PET-MAD-S 1.6 (machine-learned potential) run on hexagonal LiO in P63/mmc, +1.6% biaxial strain in the (10-10) plane finished: isotropic average of the lattice thermal conductivity tensor at 300 K = 5.267 W/m-K, lattice thermal conductivity κ_⊥ (normal to c) at 300 K = 5.569 W/m-K, c-axis κ_lat at 300 K = 4.661 W/m-K, Tr(κ_L)/3 at 300 K with zero isotopic mass variance = 5.317 W/m-K
DFT (PBEsol) run on NaBe4As3 in P4/mmm finished: E_form = -0.20 eV/atom
DFT (PBEsol) run on Ag2InGaSe2Te2 in C2, +3% biaxial strain in the (001) plane, other dimensions held finished: strain energy = 16.71 meV per atom, mean in-plane stress (negative in compression) = 2.924 GPa
DFT (PBEsol) run on MgLa2HfO6 in R3 finished: elastic stiffness constant C13 = 56.26 GPa, elastic stiffness constant C33 = 123.5 GPa, elastic stiffness constant C44 = 70.31 GPa, polycrystalline Poisson's ratio ν (Hill average) = 0.280, longitudinal wave speed c_L in a polycrystal = 5.077 km s⁻¹, shear sound speed (polycrystalline) = 2.805 km s⁻¹